First-principles data

[HSE12] GeSi2 [P-3m1], +3% biaxial strain in the (0001) plane: theoretical energy gap = 1.15 eV
[PET-MAD-S 1.6 (machine-learned potential)] Al1 N4 Sc3 [#166]: mean atomic volume = 10.5 Å^3/atom